Simulation summary

La1 O3 Ti1 (space group P3m1, #156) by LAK => density of states within about 0.2 eV of the Fermi level 0.391 states/eV per atom, spin polarisation near the Fermi level 100 %, largest spin moment on one atom 0.895 μB [lab value: La1 O3 Ti1 (Pnma): ordered moment = 0.45 μB (for Ti, 10 K, G-type antiferromagnet, powder neutron diffraction)]